zinc cluster (n = 4) on a graphene support (non-reacted adsorption configuration) was studied in r2SCAN+rVV10 (remark: this method missed its lab check), where its energy of the heaped or upright form less the flat-lying form equals -0.56 eV. Ru_5/m-HfO<sub>2</sub>(-111) with 2.3 terminal OH/nm² and 2.3 bridging OH/nm² (non-reacted adsorption configuration) was studied in rev-vdW-DF2 (remark: the same calculation in r2SCAN+rVV10 missed its lab check; rests on an intact structure that is metastable against reacting with the surface; the flat form isn't level), where its energy of the heaped or upright form less the flat-lying form equals -0.94 eV. Within rev-vdW-DF2, Mn_5 on unpassivated Si(100) p(2×2) (buckled-dimer reconstruction) (non-reacted adsorption configuration) (remark: the same calculation in r2SCAN+rVV10 missed its lab check; an atom lies within the surface; may include a change of the surface itself; the flat form isn't level) is found to have an energy of the heaped or upright form less the flat-lying form of 0.63 eV. 6-atom antimony cluster on the (111) surface of rhodium (non-reacted adsorption configuration) was studied in DFT-PBEsol (remark: the same calculation in r2SCAN+rVV10 missed its lab check; a larger cell may hold a lower, longer shape), where its energy of the heaped or upright form less the flat-lying form equals 5.08 eV. Within r2SCAN+rVV10, the clean m-ZrO<sub>2</sub>(-111) surface with an adsorbed Co_4 cluster (non-reacted adsorption configuration) (remark: this method missed its lab check) is found to have an energy of the heaped or upright form less the flat-lying form of 0.17 eV. Within DFT-PBEsol, 4-atom niobium cluster on the (110) surface of tantalum (non-reacted adsorption configuration) (remark: the same calculation in r2SCAN+rVV10 missed its lab check) is found to have an energy of the heaped or upright form less the flat-lying form of 2.10 eV. Within r2SCAN+rVV10, 6-atom zinc cluster on the (111) surface of copper (non-reacted adsorption configuration) (remark: this method missed its lab check; a larger cell may hold a lower, longer shape) is found to have an energy of the heaped or upright form less the flat-lying form of 0.07 eV. a 4-atom Sb cluster on bare InP(110) (unreacted with the surface) was studied in rev-vdW-DF2 (remark: the same calculation in r2SCAN+rVV10 missed its lab check), where its energy of the heaped or upright form less the flat-lying form equals 0.41 eV. Nb_4 on clean β-Si<sub>3</sub>N<sub>4</sub>(0001) (non-reacted adsorption configuration) was studied in HSE06+D3(BJ)//r2SCAN+rVV10 (remark: the same calculation in r2SCAN+rVV10 missed its lab check; an atom lies within the surface; the surface is metastable, as it has a lower form), where its energy of the heaped or upright form less the flat-lying form equals -0.62 eV. a 4-atom Pt cluster on bare rutile TiO2(110) (unreacted with the surface) was studied in r2SCAN+rVV10 (remark: this method missed its lab check; depends on the slab's thickness), where its energy of the heaped or upright form less the flat-lying form equals -0.01 eV. Within r2SCAN+rVV10, Pd4 cluster adsorbed on clean TaC(100) (non-reacted adsorption configuration) (remark: this method missed its lab check) is found to have an energy of the heaped or upright form less the flat-lying form of 0.62 eV. an adsorbed Zn5 cluster on otherwise adsorbate-free wurtzite ZnO(10-10) (non-reacted adsorption configuration) was studied in DFT-PBEsol (remark: the same calculation in r2SCAN+rVV10 missed its lab check), where its energy of the heaped or upright form less the flat-lying form equals 0.22 eV. Within DFT-PBEsol, 4-atom manganese cluster on the (111) surface of aluminum (non-reacted adsorption configuration) (remark: the same calculation in r2SCAN+rVV10 missed its lab check) is found to have an energy of the heaped or upright form less the flat-lying form of 0.39 eV. a 6-atom In cluster on bare Ge(100), with buckled dimers (p(2×2)) (unreacted with the surface) was studied in DFT-PBEsol (remark: the same calculation in r2SCAN+rVV10 missed its lab check; the flat form isn't level), where its energy of the heaped or upright form less the flat-lying form equals 0.70 eV. Within HSE06+D3(BJ)//r2SCAN+rVV10, a 4-atom zinc nucleus on the surface of monolayer MoTe<sub>2</sub> (non-reacted adsorption configuration) (remark: the same calculation in r2SCAN+rVV10 missed its lab check) is found to have an energy of the heaped or upright form less the flat-lying form of 0.24 eV. Within r2SCAN+rVV10, Sb4 cluster adsorbed on clean TiC(100) (non-reacted adsorption configuration) (remark: this method missed its lab check) is found to have an energy of the heaped or upright form less the flat-lying form of 1.38 eV.